r²SCAN+rVV10 gives a Si atom (bonded to 3 Cl and Si) of intact adsorbed Si2Cl6 on Si(100)(2×1) with 0.5 ML NH2 and 0.5 ML H paired on each dimer, with NH2 confined to one side of the row (at a coverage of 0.85/nm²) a distance from Si to its nearest bonded Cl neighbour of 2.04 angstrom, a d_max(Si–Cl) of 2.07 angstrom, a bonded Si–Si distance of 2.36 angstrom and a z coordinate relative to the highest non-hydrogen atom of the slab without adsorbate of 3.4 angstrom.

r²SCAN+rVV10 predicts that a Si atom (in Cl2Si; bonded to 2 Cl, and to 2 O of the surface) of the adsorbed product of the step SiCl3* → SiCl2* + Cl* (earlier: Si2Cl6 dissociates at its bond to SiCl3; SiCl3 = trichlorosilyl) on clean (-111)-oriented monoclinic HfO2 surface (at a coverage of 0.76/nm²) (remark: the product may have lower forms) has a distance from Si to its nearest bonded Cl neighbour of 2.00 angstrom, a d_max(Si–Cl) of 2.09 angstrom, a d_min(Si_ads–O_surf) of 1.62 angstrom, a longest Si–O(surf) bond length of 1.63 angstrom and a z coordinate relative to the highest non-hydrogen atom of the slab without adsorbate of 1.0 angstrom.